{"formula": "(2 0 1) Ba₂La₂Se₅ surface", "sg": "Cmce", "case": "La termination above BaSe₂, from the bulk band edges", "xc": "r2SCAN+rVV10", "ionization potential [eV]": 4.24}
{"formula": "(1 0 0) GeO₄Ti surface", "sg": "I4̄m2", "case": "GeO4Ti termination above GeO4Ti, from the bulk band edges", "xc": "r²SCAN", "electron affinity [eV]": 4.61}
{"formula": "(0 1 0) Ge₂Li₇ surface", "sg": "Cmmm", "case": "Ge termination above Li", "xc": "r²SCAN", "surface energy [J/m2]": 0.76}
{"formula": "rutile titania", "sg": "P4₂/mnm", "case": "F atom occupying an O lattice site next to a vacant Ti site", "xc": "HSE06", "remark": "sensitive to the host's soft mode; F_O–v_Ti(+2) can rearrange into a lower defect; the host may rearrange around F_O–v_Ti(+2); a lower state of F_O–v_Ti(+2) may be missing; the host may rearrange around F_O–v_Ti(+1); F_O–v_Ti can rearrange into a lower defect", "transition level above valence band (+2/+1) [eV]": 0.36, "transition level below conduction band (+2/+1) [eV]": 3.02}
{"formula": "ordered Cd₀.₂₅Zn₀.₇₅S", "sg": "P4̄3m", "case": "interstitial S", "xc": "r2SCAN with HSE06 band edges", "emission width at 300 K (electron capture at charge +1) [eV]": 0.35}
{"formula": "(1 0 1̄) Ge₄Lu₆O₁₇ surface", "sg": "P2/c", "case": "O (out of LuO₃) termination above O, Ge, Lu, 2 O, LuO₂ (out of LuO₃) and LuO", "xc": "r²SCAN", "outer atoms move out from slab middle (O) [Å]": -0.62}
{"formula": "BiNbO₄ (bismuth niobate)", "sg": "Cmc2₁", "case": "(1 1 0) face, O termination above Bi, O and O", "xc": "r²SCAN", "tensile surface stress averaged over directions [N/m]": 1.2}
{"formula": "(0 1 0) olivine GeMn₂S₄ surface", "case": "a half-occupied layer of Mn termination above S", "xc": "r²SCAN", "moment within spheres of topmost atoms (Mn) [μB]": 4.15}
{"formula": "CdGa4As4S", "sg": "R3m", "case": "C on As's site, site 3a at 0 0 0.25", "xc": "DD-RSH-CAM", "transition level above valence band (0/-1) [eV]": 0.04, "transition level below conduction band (0/-1) [eV]": 1.39}
{"formula": "gahnite (zinc aluminate)", "xc": "r2SCAN with HSE06 band edges", "p type limit above valence band [eV]": 1.84, "n type limit below conduction band [eV]": 0.64}
{"formula": "FeWTe2", "sg": "P3m1", "xc": "r2SCAN+rVV10", "formation energy [eV/atom]": 0.08}
{"formula": "(1 0 0) AgO₇SbSe₂ surface", "sg": "Cmcm", "case": "Se termination above O", "xc": "r2SCAN+rVV10", "outer atoms move out from slab middle (Se) [Å]": -0.08}